Computed values

Formula, Symmetry, System, Theory, Remark, Result, observed
TaVC₂, -, "slab cut parallel to the (112̄0) plane, about 9 Å thick ({110} on the underlying cubic axes)", r²SCAN, -, work function 4.09 eV, -
CrBr2Cl, -, sheet, HSEsol, doubtful: it includes the strain energy of another functional's geometry, energy of mixing from CrBr3 and CrCl3 as such sheets 3.618 meV/atom, -
monoclinic Al₂Zr₅C₃, C2/m, "P_C (site 2 of 2), 1 in 9", r²SCAN, -, density of states within about 0.4 eV of the Fermi level 0.330 states/eV per atom, -
RuNiAl4, R-3m, "Co substituting for Ru, 1 in 4", GGA-PBEsol, -, substitution energy -0.06 eV, -
Ge3C, Cm, "Sb substituting for Ge (site 1 of 12), 1 in 36", GFN1-xTB (tight binding), -, density of states within about 0.4 eV of the Fermi level 0.100 states/eV per atom, -
orthorhombic ordered CuCl₀.₅Br₀.₅, Pmc2₁, "(010) facet, 6.6 Å film", GGA-PBE, doubtful: it includes the strain energy of another functional's geometry, surface energy -0.03 J/m2, -
Ba2BiTaO6, C2/m, -, r²SCAN, -, volume 15.8 Å³/atom, -
B2 caesium bromide, -, -, r²SCAN, -, mean electronic relative permittivity 2.864; long-wavelength refractive index (mean over directions) 1.692; birefringence (extraordinary less ordinary index) 0.000, "electronic permittivity 2.83 (low temperature), refractive index 1.662 (single crystal)"